DFT results

Calculations on the reaction [C5H13O2Si]* + Mo(cht)(CO)3 → [C5H13O2Si]Mo(cht)(CO)2* + CO (Mo(cht)(CO)3 = tricarbonyl(cycloheptatriene)molybdenum) at a full inhibitor layer of trimethoxy(propyl)silane (bound by Si(nPr)(OMe)3 + H* → SiC5H13O2* + CH4O; 2.8 per nm²) on a-SiO2 (4.1 OH/nm²) (1.45 nm² cell) with optB88-vdW//r2SCAN+rVV10 (remark: not checked against measurements; an unconfirmed saddle; one patch of a glass that a learned potential made; the slab has a lower form) yield an apparent barrier (transition state vs. separated reactants) of 1.07 eV and an activation barrier from the adsorbed state of 1.86 eV.
Calculations on the reaction HfCp(NMe2)3 → Hf(C5H5)(NMe2)2* + NMe2* (HfCp(NMe2)3 = (cyclopentadienyl)tris(dimethylamido)hafnium) at a full inhibitor layer of trimethylamine (bound by NMe3 → C3H8N* + ½ H2; 3.4 per nm²), less one molecule per cell, on bare W(110) (1.48 nm² cell) with r2SCAN+rVV10 (remark: not checked against measurements; from a constrained structure, not a true saddle; the inhibitors move aside, over an unknown barrier) yield an apparent barrier (transition state vs. separated reactants) of 2.27 eV, an activation barrier from the adsorbed state of 3.35 eV and an inhibitor-induced shift in transition-state energy (inhibited minus uninhibited surface, each at its best site) of 5.24 eV.
Calculations on the reaction [C5HF6O2]* + Mo(CO)6 → [C5HF6O2]Mo(CO)5* + CO at a full inhibitor layer of hexafluoroacetylacetone (enol) (bound by Hhfac + NH2* → C5HO2F6* + NH3; 1.7 per nm²), less one molecule per cell, on amorphous Si3N4, surface groups: 4.3 NH2/nm² + 4.3 NH/nm² (1.16 nm² cell) with rev-vdW-DF2//r2SCAN+rVV10 (remark: not checked against measurements; its edge-sharing tetrahedra may be unusually reactive; one patch of a glass that a learned potential made; the slab has a lower form) yield an apparent barrier (transition state vs. separated reactants) of 0.95 eV, an activation barrier from the adsorbed state of 1.51 eV, an energy of the adsorbed products relative to the separated reactants of 0.46 eV and a net reaction energy with reactants and products at infinite separation of 0.66 eV.
With rev-vdW-DF2//r2SCAN+rVV10, we obtain for the reaction Ta(NMe2)5 → C10H29N5Ta* + H* (by C-H scission; Ta(NMe2)5 = pentakis(dimethylamido)tantalum) at a full inhibitor layer of acetylacetone (enol) (bound by Hacac → C5H7O2* + ½ H2; 2.5 per nm²), less one molecule per cell, on clean (0001) surface of ruthenium (1.57 nm² cell) (remark: not checked against measurements) an apparent barrier (transition state vs. separated reactants) of -0.07 eV, an activation barrier from the adsorbed state of 0.86 eV and an inhibitor-induced shift in transition-state energy (inhibited minus uninhibited surface, each at its best site) of 1.39 eV.